Task: estimate the GGA-PBEsol result for Ag2CuIn2 (C2/m) (-1.5% biaxial strain in the (010) plane).
Answer: cell volume per atom 17.8 Å3/atom

Q: What does r²SCAN give for Pt1 Rh2 Sc3 (P4/mmm, tetragonal) (remark: doubtful: the k-mesh, or the interpolation on it, may be too coarse)?
A: The cell volume per atom is 16.9 Å3/atom.